{"compound": "MnSrF6", "space_group": "R-3m, #166", "method": "derived from the filling of voids (a learned potential's choice of filling)", "Li insertion capacity [mAh/g]": 102}
{"compound": "Co2P3O10", "space_group": "P21", "system": "element: Li", "method": "derived from the filling of voids (a learned potential's choice of filling)", "Li insertion capacity [mAh/g]": 71}
{"compound": "NbScFeO6", "space_group": "P1, #1", "system": "element: Li", "method": "derived from the filling of voids (a learned potential's choice of filling)", "Li insertion capacity [mAh/g]": 90}
{"compound": "V2FeO6", "space_group": "C2/c, #15", "method": "r²SCAN+U", "Li insertion capacity [mAh/g]": 103, "average lithium insertion voltage [V]": 2.75}
{"compound": "Cr2O7As", "space_group": "P21, #4", "method": "derived from the filling of voids (a learned potential's choice of filling)", "Li insertion capacity [mAh/g]": 90}
{"compound": "Mn3OF5", "space_group": "C2/m, #12", "method": "r²SCAN+U", "Li insertion capacity [mAh/g]": 48, "average lithium insertion voltage [V]": 2.53}
{"compound": "zircon-type CrGdO4", "method": "r²SCAN+U", "Li insertion capacity [mAh/g]": 96, "average lithium insertion voltage [V]": 2.49}
{"compound": "CrGd2O6", "space_group": "I-42m, #121", "method": "derived from the filling of voids (a learned potential's choice of filling)", "Li insertion capacity [mAh/g]": 57}
{"compound": "orthorhombic VCrO4", "space_group": "Cmcm, #63", "method": "r²SCAN+U", "Li insertion capacity [mAh/g]": 154, "average lithium insertion voltage [V]": 2.26, "maximum lattice strain upon complete lithium intercalation [%]": 3.2}
{"compound": "MnSnO4", "space_group": "Cmmm", "method": "r²SCAN+U", "Li insertion capacity [mAh/g]": 110, "average lithium insertion voltage [V]": 2.71}
{"compound": "InCuF6", "space_group": "P42nm, #102", "system": "element: Li", "method": "derived from the filling of voids (r²SCAN)", "Li insertion capacity [mAh/g]": 90}
{"compound": "CoAl2F9", "space_group": "P-3m1", "method": "r²SCAN+U", "Li insertion capacity [mAh/g]": 92, "average lithium insertion voltage [V]": 4.55}